DFT results

At the HSE06 level, Cr on Si's site in β-Si3N4 (P63/m) (charge +1, spin 1/2, about Cs symmetry, nucleus: N with 2 Si at 1.76 to 1.77 Å and 1 Cr at 1.77 Å, 1.77 Å from the atom with the most spin, mean of 3 alike) shows an integrated p spin density inside the atomic PAW sphere of -0.061 electrons.
According to HSE06, the Si_{Hf}-V_{Hf} complex in monoclinic HfO2 (charge -3, spin 1/2, about C1 symmetry, nucleus: O with 2 Hf at 2.11 to 2.21 Å, with the most spin) has an integrated p spin density inside the atomic PAW sphere of 0.703 electrons.
According to HSE06, B on Si's site next to P on Si's site in alpha-quartz SiO2 (P3221) (charge -1, spin 1/2, about C1 symmetry, nucleus: O with 1 P at 1.61 Å and 1 Si at 1.62 Å, 1.61 Å from the atom with the most spin, the higher in isotropic coupling's size of 2 such) (remark: this charge is never the stable one) has an integrated p spin density inside the atomic PAW sphere of 0.018 electrons.
According to HSE06, C on O's site in alpha-Al2O3 (R-3c) (charge -1, spin 1/2, about C2 symmetry, nucleus: O with 4 Al at 1.86 to 1.94 Å, 2.9 Å from the atom with the most spin, mean of 2 alike) has an integrated p spin density inside the atomic PAW sphere of 0.011 electrons.
At the HSE06 level, V_{Ga} in ZnGaInO4 (P2/m, No. 10) (Ga and Zn ordered in rows, charge 0, spin 1/2, about C1 symmetry, nucleus: O with 1 O at 1.32 Å and 2 Zn at 2.11 to 2.15 Å, 1.32 Å from the atom with the most spin) (remark: the state is in doubt) shows an integrated p spin density inside the atomic PAW sphere of 0.336 electrons.